Calculated properties

compound; space group; functional; lead of the best antiparallel order over parallel spins by the RPA [meV per magnetic atom]
Ga2Mo4O9; P-3; derived from the RPA on the spins' coupling (on r2SCAN+U's orbitals); 491